Simulation summary

| Compound | Symmetry | System | Method | Result |
|---|---|---|---|---|
| BiInRb$_2$Br$_6$ | R3 | - | PBEsol | energy of formation -1.28 eV/atom |
| PbClBr | Pnma | (110) surface, 5.9 Å film | HSEsol | electron affinity 3.11 eV |
| TaV3Ga2C2 | P3m1 | - | HSE06 | energy of formation -0.62 eV/atom |
| In4GaTe5 | Immm | (010) surface, 12.3 Å film | r²SCAN+SOC | work function 4.44 eV |